## CoSi2 (space group Fm-3m), gallium substituting for silicon
DFT (PBEsol) results
remark: not checked against measurements
relative formation energy of Ga (most stable site = 0) under extreme Co-rich conditions, at which a native defect forms at no energy cost: 0.00 eV
relative formation energy of Ga (most stable site = 0) under extreme Si-rich conditions, at which a native defect forms at no energy cost: 0.35 eV
relative formation energy of Ga (most stable site = 0) at chemical potentials midway between the two limits: 0.00 eV